Computed values

Within HSE06 hybrid DFT, a substitutional carbon impurity at the phosphorus site (CP) in sodium zinc phosphide NaZnP in P4/nmm, tetragonal is found to have a (−1/0) thermodynamic transition level above the valence band edge of 0.35 eV and a (−1/0) thermodynamic transition level below the conduction band edge of 1.42 eV.